{"compound": "Ni2PbO4", "space_group": "Fd-3m", "method": "r2SCAN meta-GGA", "mean atomic volume [Å³/atom]": 12}
{"compound": "half-Heusler ScPtSb", "method": "r2SCAN meta-GGA", "arithmetic mean of the Voigt and Reuss shear moduli [GPa]": 60.36, "VRH-averaged elastic modulus E [GPa]": 155.8, "single-crystal elastic constant C11 [GPa]": 191.1, "single-crystal elastic constant C12 [GPa]": 90.81, "single-crystal elastic constant C44 [GPa]": 68.30, "Poisson's ratio (Voigt–Reuss–Hill average)": 0.291}
{"compound": "Pt2Se3Te", "space_group": "P3m1", "system": "at 1 GPa", "method": "r2SCAN+D3(BJ)", "frequency of the lowest Γ-point optical mode (negative values denote imaginary frequencies) [cm^-1]": 39.01}
{"compound": "BaAu2In", "space_group": "R-3m", "method": "PET-OMat-S (machine-learned potential)", "remark": "without LO-TO splitting", "highest phonon wavenumber at q = 0 (without LO–TO splitting) [cm^-1]": 133}
{"compound": "BaPtInSn2", "space_group": "Imm2", "system": "+0.8% biaxial strain in the (001) plane", "method": "GGA-PBEsol", "frequency of the lowest Γ-point optical mode (negative values denote imaginary frequencies) [cm^-1]": 47.45}
{"compound": "CaAu2AgZn2", "space_group": "P-3m1", "method": "AM05", "mean atomic volume [Å³/atom]": 18}
{"compound": "PtAgGa6", "space_group": "P-6m2", "method": "HSE12s+SOC", "mean atomic volume [Å³/atom]": 18}
{"compound": "InGaAl6N8", "space_group": "P3m1", "method": "r2SCAN meta-GGA", "remark": "doubtful: two programs disagree under PBEsol", "c-axis lattice thermal conductivity at 300 K [W m⁻¹ K⁻¹]": 30.19}
{"compound": "LiNbO3-type ZnGeO3", "space_group": "R3c", "method": "r2SCAN+D3(BJ)-ATM", "remark": "without LO-TO splitting", "highest phonon wavenumber at q = 0 (without LO–TO splitting) [cm^-1]": 758}
{"compound": "NaAgGa2Te4", "space_group": "I-4", "method": "MACE-MPA-0 (machine-learned potential)", "mean atomic volume [Å³/atom]": 34}
{"compound": "RbNaAu4P2", "space_group": "I-4", "method": "r2SCAN meta-GGA", "remark": "doubtful", "mean electronic dielectric constant ε∞": 10.34, "orientationally averaged refractive index in the long-wavelength limit": 3.215}
{"compound": "Sr4Se3Te", "space_group": "I4/mmm", "method": "r2SCAN meta-GGA", "mean atomic volume [Å³/atom]": 33}
{"compound": "Na2SiN2", "space_group": "C2/m", "method": "r2SCAN meta-GGA", "enthalpy of formation [eV per atom]": -0.2}
{"compound": "Ta3W2Co", "space_group": "P4/mmm", "method": "SevenNet-l3i5 (machine-learned potential)", "single-crystal elastic constant C44 [GPa]": 60.25, "Poisson's ratio (Voigt–Reuss–Hill average)": 0.400, "longitudinal acoustic velocity (polycrystalline average) [km/s]": 4.372, "polycrystalline transverse sound velocity [km/s]": 1.785, "Debye characteristic temperature from elastic data [K]": 238.1}
{"compound": "Sc2HfN2", "space_group": "R-3m", "method": "DFT-LDA", "electronic density of states near the Fermi level (within about 0.2 eV) [states/eV per atom]": 0.445}
{"compound": "TlPS3", "space_group": "Immm", "method": "r2SCAN meta-GGA", "remark": "without LO-TO splitting", "highest phonon wavenumber at q = 0 (without LO–TO splitting) [cm^-1]": 648}
{"compound": "HgTlInSnBr4", "space_group": "Cm", "method": "HSE06 hybrid DFT", "frequency of the lowest Γ-point optical mode (negative values denote imaginary frequencies) [cm^-1]": -26.81}
{"compound": "Ni3AgN", "space_group": "Pm-3m", "system": "-1.5% biaxial strain in the (001) plane", "method": "r2SCAN meta-GGA", "computed band-gap energy [eV]": 0.0}
{"compound": "Cd8S6SeTe", "space_group": "R3m", "system": "+1% uniaxial strain along [0001]", "method": "Stillinger-Weber (force field)", "energy difference ΔE with respect to the unstrained lattice [meV atom⁻¹]": 0.802, "uniaxial stress (tension positive) [GPa]": 0.980}
{"compound": "CaV2O6", "space_group": "C2/m", "system": "+1% uniaxial strain along [001]", "method": "MACE-MPA-0 (machine-learned potential)", "remark": "doubtful: it relaxed to a cell whose proportions differ from the given one's by over 8%", "mean atomic volume [Å³/atom]": 16}
{"compound": "PtAg3", "space_group": "Pm-3m", "system": "+1% uniaxial strain along [001]", "method": "MACE-MPA-0 (machine-learned potential)", "mean atomic volume [Å³/atom]": 17}
{"compound": "ZrSiC2", "space_group": "P3m1", "method": "LDA (VWN)", "hole effective mass mh* harmonically averaged over directions [m_0]": 0.356}
{"compound": "Cd2PtAg", "space_group": "P4/mmm", "system": "on the lattice of Mg2PtAg", "method": "r2SCAN+SOC", "remark": "doubtful", "mean Fermi speed [10⁵ m/s]": 7.846}
{"compound": "TiPt2Se4Te2", "space_group": "P-3m1", "system": "+2% uniaxial strain along [11-20], other dimensions held", "method": "DFT-LDA", "electronic density of states near the Fermi level (within about 0.2 eV) [states/eV per atom]": 0.489, "spin polarization near the Fermi level [%]": 19.24, "largest on-site spin moment [μB]": 0.159}